compound & case & functional & remark & result \\
\hline
gas-phase reaction YCp3(NH3) → YCp3 + NH3 & - & CCSD(T)//PBE0-D3(BJ) & not checked against measurements & BDE at 298 K 77.5 kJ/mol \\
Si(100)-(2×1), with one H on each dimer atom & band of the rock of CH2 bonded to C and Si (mixed with the symmetric Si-O stretch of O bonded to C and Si; 2 modes per cell) at the reacting site after the step Si-H* + Si(nPr)(OMe)3 → Si-Si(nPr)(OMe)2* + MeOH, 1.2 nm² cell & PBEsol & not checked against measurements; the product may have lower forms & integrated IR absorption intensity per cell, polarised along the surface normal 33 km/mol \\
CH$_3$C(O)CHCCH$_2$ dissociation into CH$_3$CO and CH$_2$CCH on the Si-terminated (011) surface of IrSi (lattice axes b < a < c) & - & rev-vdW-DF2 & - & d(C–C) at the saddle point for the bond being cleaved 2.19 Å; imaginary frequency of the transition state (magnitude, rigid slab) 341 cm^-1; Q$_{ads}$^TS (Bader, net) -1.54 e; ZPE difference between transition state and initial state -0.05 eV \\
an O vacancy near the interface of nitrided SiO2 on the polar faces of 4H-SiC & 5.5 Å into the amorphous SiO2 from interface 1, the Si face, (0001), of 4H-SiC against nitrided SiO2, at a site bonded to 2 Si, Fermi level at the VBM of 4H-SiC, against O2 molecules & HISS & one site in one model; not converged with the cell's size; not checked against measurements & formation energy for a defect charge of +2 5.13 eV; formation energy for a defect charge of +1 6.46 eV \\
CuAu-type In$_{0.5}$Ga$_{0.5}$As & vacancy on the arsenic sublattice, alloy with ordered site occupancies, energetically preferred defect structure taken separately for each charge & r2SCAN & not checked against measurements & relaxation volume ΔV$_{rel}$ of the +1 charge state, Fermi energy at the valence band edge -8.7 Å^3; relaxation volume (charge state +1, electron reservoir at the CBM) 6.6 Å^3; biaxial strain coefficient of the formation energy ((001) plane, tensile strain positive) in charge state +1, Fermi energy at the valence-band maximum 29 meV/%; lower limit over orientations of the formation energy vs. tensile strain slope, [100] uniaxial stress in the tetragonal setting, charge +1, Fermi energy at the valence band edge -56 meV/%; max. dE_f/dε over orientations (uniaxial stress ∥ [100], tetragonal cell, tensile ε > 0, q = +1, E$_F$ = E$_{VBM}$) 84 meV/% \\
Mo(CH3NCH2)(N(CH3)2)3 adsorbed on Si-terminated hexagonal MoSi2(10-11) & - & RPBE//rev-vdW-DF2 & the same calculation in rev-vdW-DF2 missed its lab check; some starts fell apart, so it may be short-lived & reaction energy to form it from solid molybdenum and gaseous CH$_4$, NH$_3$ and H$_2$ 11.26 eV \\
interstitial fluorine in amorphous indium gallium oxide (In:Ga = 1:1) & mean over 3 sites with 1 In + 1 Ga around the defect's anion, Fermi level at the conduction band minimum, against ½F2 & HSE06 & a learned potential made the glass; not checked against measurements & energy of formation for charge state -1 -3.05 eV \\
free pair of neutral cesium and mercury atoms & Cs → Hg (at rest), vs. E$_{lab}$, classical scattering on the repulsive part of V(r), lowest state found & scalar-relativistic r2SCAN & not checked against measurements & nuclear contribution to the stopping cross section at 166 eV 489 eV Å²; nuclear contribution to the stopping cross section at 499 eV 955 eV Å²; nuclear contribution to the stopping cross section at 1663 eV 1860 eV Å²; nuclear contribution to the stopping cross section at 4988 eV 3120 eV Å² \\